Calculated properties

[PBEsol on HSE06 geometries] SiO2 on Si(001) under 1.5% biaxial tension, O vacancy (charge 0; 0.3 Å into the Si from the interface; nearest its centre are Si at 1.4 Å, Si at 1.5 Å and O at 2.5 Å) in a stack (remark: atoms' shifts narrowly missed their lab check; one small model of the interface): defect-induced initial-state O 1s CLS of a single atom at 4.2 Å from the centre of the defect = 0.03 eV, defect-induced initial-state Si 2p CLS of a single atom at 4.2 Å from the centre of the defect = 0.00 eV
[PBEsol on HSE06 geometries] monoclinic HfO2(001)/amorphous SiO2 stack, O vacancy with 2 La in place of 2 Hf beside it (charge -1; spin moment 1 μB; 0.9 Å into the monoclinic HfO2 from the interface; nearest its centre are La at 1.8 Å, La at 1.9 Å and O at 2.3 Å) in a stack (remark: atoms' shifts narrowly missed their lab check; one small model of the interface; includes a wider rearrangement of the stack): defect-induced initial-state O 1s CLS of a single atom at 2.3 Å from the centre of the defect = -0.26 eV, defect-induced initial-state O 1s CLS of a single atom at 2.6 Å from the centre of the defect = -1.27 eV, defect-induced initial-state O 1s CLS of a single atom at 2.8 Å from the centre of the defect = -0.65 eV, initial-state O 1s core-level shift (CLS) in binding energy due to the defect for a single atom at 2.9 Å from its centre (3rd highest in value of 3 inequivalent sites there) = -0.65 eV, defect-induced O 1s BE shift without final-state effects (one atom 2.9 Å from the defect center, 2nd highest signed value of the 3 site types there) = -0.08 eV, defect-induced O 1s core-level binding energy shift (initial-state approximation, single atom at 2.9 Å from the defect centre, highest-valued of 3 groups there) = 0.00 eV
[PBEsol on HSE06 geometries] amorphous SiO2 on amorphous InGaZnO4, O vacancy with added N (charge +3; spin moment 2 μB; 0.2 Å into the amorphous InGaZnO4 from the interface; nearest its centre are N at 0.0 Å, O at 1.2 Å and In at 2.3 Å) in a stack (remark: atoms' shifts narrowly missed their lab check; one small model of the interface; includes a wider rearrangement of the stack; atoms move off their sites): defect-induced initial-state O 1s CLS of a single atom at 1.2 Å from the centre of the defect = 2.81 eV, defect-induced initial-state In 3d CLS of a single atom at 2.3 Å from the centre of the defect = 0.78 eV, defect-induced initial-state In 3d CLS of a single atom at 2.4 Å from the centre of the defect = 0.69 eV, defect-induced initial-state O 1s CLS of a single atom at 2.8 Å from the centre of the defect = 0.52 eV, defect-induced initial-state O 1s CLS of a single atom at 3.0 Å from the centre of the defect = 0.81 eV, defect-induced initial-state O 1s CLS of a single atom at 3.1 Å from the centre of the defect = 0.70 eV
[PBEsol on HSE06 geometries] SiO2 on the polar faces of 4H-SiC (model 3), C dangling bond (backed by three Si, a C adatom on the hollow site) (charge +1; 0.3 Å into the amorphous SiO2 from the interface at the Si face (0001) of 4H-SiC; nearest its centre are C at 0.0 Å, Si at 2.0 Å and Si at 2.0 Å) in a stack (remark: atoms' shifts narrowly missed their lab check; one small model of the interface): defect-induced initial-state O 1s CLS of a single atom at 3.4 Å from the centre of the defect = 0.25 eV, defect-induced initial-state Si 2p CLS of a single atom at 3.6 Å from the centre of the defect = 0.48 eV, defect-induced initial-state Si 2p binding-energy shift averaged over 2 atoms 3.7 Å from the defect center = 0.48 eV, defect-induced initial-state O 1s CLS of a single atom at 3.7 Å from the centre of the defect = 0.27 eV, defect-induced initial-state C 1s binding-energy shift averaged over 2 atoms 3.8 Å from the defect center = 0.53 eV